First-principles data

* Cl2Mg3Te2 (#199): DFT-PBEsol ε(0) 14.8
* Cl4Pb (#15), 4.5 GPa: rVV10 (remark: without LO-TO splitting) maximum zone-center phonon frequency (no LO-TO splitting) 327 cm⁻¹